Formula  Symmetry  System  Method  Remark  Result
alpha-CsSO₂F  -  (001) biaxial strain, ε = -3%  WC  -  hole mass (harmonic mean over directions) 7.888 m_e
tetragonal SrPbTi₂O₆  I4mm  -  DFT-PBEsol  -  hole mass (harmonic mean over directions) 0.952 m_e
hexagonal ordered MoS₀.₅Se₁.₅  P6̄m2  (0001) biaxial strain, ε = -0.5%  GFN1-xTB (tight binding)  doubtful: it relaxed to a cell whose proportions differ from the given one's by over 8%  hole mass (harmonic mean over directions) 1.516 m_e; energy relative to the unstrained cell 0.438 meV/atom; mean in-plane stress, positive in tension -0.774 GPa
orthorhombic CdZnSSe  Pmm2  (001) biaxial strain, ε = +1.6%  DFT-PBE  -  hole mass (harmonic mean over directions) 0.243 m_e; energy relative to the unstrained cell 2.069 meV/atom; mean in-plane stress, positive in tension 0.908 GPa